orthorhombic KAg2Cd2F7 (Imm2)
functional: DFT-r2SCAN
electron density-of-states effective mass: 0.60 mₑ
Nc at room temperature: 1.2e+19 cm⁻³
energy offset of the second conduction band from the first: 2.37 eV
mh*: 2.3 mₑ
density of states effective mass of holes: 6.3 mₑ
Nv at room temperature: 4e+20 cm⁻³

AgPu4O12 (P-1)
functional: r²SCAN+U
EFG tensor eigenvalue Vzz for Ag: 1.03 ×10²¹ V/m²
(Vxx − Vyy)/Vzz at the Ag site: 0.51

PtGaO4 (I41md)
functional: DFT-r2SCAN
orbital-resolved DOS at EF for Pt 5d (eV⁻¹ per Pt atom): 0.23
orbital-resolved DOS at EF for Ga 4s (eV⁻¹ per Ga atom): 0.00
orbital-resolved DOS at EF for Ga 4p (eV⁻¹ per Ga atom): 0.003
orbital-resolved DOS at EF for O 2p (eV⁻¹ per O atom): 0.15

tetragonal GdSb2O4I (P4/mmm)
functional: DFT-r2SCAN
effective mass of electrons in the (001) plane: 0.18 mₑ
electron effective mass along the c axis: 0.43 mₑ

tetragonal Y5RhZn4 (P4/mmm)
functional: DFT-r2SCAN
avg. Bader vol. (Y): 16.9 Å³
avg. Bader vol. (Rh): 28.1 Å³
avg. Bader vol. (Zn): 27.0 Å³

orthorhombic Sc3Au (Pnma)
functional: DFT-r2SCAN
DOS at the Fermi level (SOC included): 0.24 per eV per atom

Sr3Fe2ScO9 (P-3m1)
functional: r²SCAN+U
DOS(EF): 0.16 per eV per atom

monoclinic K2UMoO6(IO3)2 (P21/c)
functional: DFT-r2SCAN
electron density-of-states effective mass: 24 mₑ
Nc at room temperature: 3e+21 cm⁻³
energy offset of the second conduction band from the first: 0.00 eV
mh*: 5.4 mₑ
density of states effective mass of holes: 6.5 mₑ
Nv at room temperature: 4.2e+20 cm⁻³

orthorhombic La3PtGa10 (Pmmm)
functional: DFT-r2SCAN
average volume per atom: 21.0 Å3/atom

monoclinic KLiFeCl5 (C2/c)
functional: r²SCAN+U+rVV10 shifted to the HSE06 gap
photon energy hν at the 1 per micron onset of direct absorption: 2.99 eV
calculated absorption onset energy minus bandgap: 0.07 eV
photon energy hν at the 10 per micron onset of direct absorption: 3.08 eV
α_direct at λ = 589 nm: 0.00 per μm
theoretical maximum power conversion efficiency of a 0.5 μm thick solar cell from direct absorption: 4.8 %

trigonal Tl2S (P31m)
functional: r²SCAN+rVV10
band-gap shift per unit pressure: -52.3 meV/GPa
calculated bandgap volume deformation potential αV: 1.16 eV
calculated dE_g^dir/d ln V: 0.45 eV
bulk modulus −V(∂P/∂V): 22.2 GPa

TiMnFeSi (F-43m)
functional: DFT-r2SCAN
orbital-resolved DOS at EF for Ti 3d (eV⁻¹ per Ti atom): 0.12
orbital-resolved DOS at EF for Mn 3d (eV⁻¹ per Mn atom): 1.62
orbital-resolved DOS at EF for Fe 3d (eV⁻¹ per Fe atom): 0.91
orbital-resolved DOS at EF for Si 3p (eV⁻¹ per Si atom): 0.057

monoclinic Ge2ICl3 (C2/m)
functional: r²SCAN+rVV10
occupied Cl 3p band center relative to the valence band maximum: -2.79 eV

monoclinic ZrPtZn11 (C2/m)
functional: DFT-r2SCAN
DOS at the Fermi level (SOC included): 0.28 per eV per atom
atomization energy per atom with SOC: 2.32 eV per atom

monoclinic HgIn2SnI4 (C2/m)
functional: DFT-HSE06
calculated Eg: 1.27 eV

tetragonal Ni2Rh2AsP (P4mm)
functional: DFT-r2SCAN
product of resistivity and electron mean free path along the least favourable axis: 36.7 ×10⁻¹⁶ Ω m²